DFT results

Task: estimate the DFT-r2SCAN result for NbTiP (#62).
Answer: average Ti Bader charge 1.24 e, average Nb Bader charge 0.51 e and average P Bader charge -1.75 e

Task: estimate the DFT-r2SCAN result for ScTiCoRh (P4mm).
Answer: average Sc Bader charge 1.50 e, average Ti Bader charge 1.40 e, average Co Bader charge -1.33 e and average Rh Bader charge -1.58 e

Task: estimate the DFT-r2SCAN result for Al4Fe5Si (#123).
Answer: average Fe Bader charge -1.34 e, average Al Bader charge 1.60 e and average Si Bader charge 0.31 e

Q: What does DFT-r2SCAN give for AgCoSc2 (#123)?
A: The average Sc Bader charge is 1.46 e, the average Co Bader charge is -1.66 e and the average Ag Bader charge is -1.27 e.